HfSnO4 (C2/m), (100) surface, 5.3 Å film by DFT-PBE → EA 4.5 eV
(11-20)-oriented InAlSb2 surface (#160), 6.7 Å film by DFT (LDA) → EA 4.9 eV
(10-10)-oriented 4H-SiC surface, 10.7 Å film, hydrogen-capped by DFT-PBEsol → EA 2.5 eV
WSe2, free-standing 2D crystal by DFT-PBEsol → EA 3.4 eV
(100)-oriented CdHgS2 surface (#31), 8.5 Å film by DFT-PBE → EA 4.6 eV
In2Sb2Te5Se, free-standing 2D crystal by DFT-PBEsol (remark: doubtful) → EA 5.0 eV
(11-20)-oriented MgGeN2 surface (#156), 4.8 Å film by DFT-PBEsol → EA 4.3 eV
(0001)-oriented alpha-Ga2O3 surface (#167), 6.7 Å film by DFT-PBEsol → EA 4.1 eV [expt.: Ga2O3 (C2/m): electron affinity 4 eV]
SnPtS2Se2 (#12), free-standing 2D crystal, 1 layer by PBE+D3(BJ) → EA 4.7 eV
alpha-HGaO2 (Pnma), (010) surface, 4.5 Å film by DFT-PBEsol → EA 5.7 eV
(11-20)-oriented Al2NP surface (#160), 6.9 Å film by DFT-PBE → EA 4.0 eV
MoW3S8 (#160), free-standing 2D crystal, 1 layer by DFT-r2SCAN → EA 4.1 eV
(11-20)-oriented Sc3AlN4 surface (#166), 7.8 Å film by DFT-PBE → EA 3.1 eV
(10-11)-oriented T2-MgAl2C2 surface (#164), 7.9 Å film by HSE06@PBE → EA 1.8 eV
(110)-oriented MgHfN2 surface (#122), 3.4 Å film by DFT-PBE → EA 2.7 eV
(11-20)-oriented GaAlPSb surface (#160), 8.2 Å film by DFT-PBE → EA 4.1 eV